Formula & Symmetry & System & Functional & Remark & Result \\
\hline
Ni7Cu5 & #25 & Al substituting for Ni (site 3 of 5), 1 of 21 replaced & DFT (PBEsol) & - & density of states N(E) averaged over approximately E_F ± 0.4 eV 1.193 states/eV per atom; electron spin polarization in an energy window around E_F -26.68 %; largest local spin magnetic moment μ_spin 0.357 μB \\
InGaP2 & Cm & (010) surface, 6.0 Å film & PBEsol+D3(BJ) & doubtful: it includes the strain energy of another functional's geometry & specific surface energy 1.06 J/m^2 \\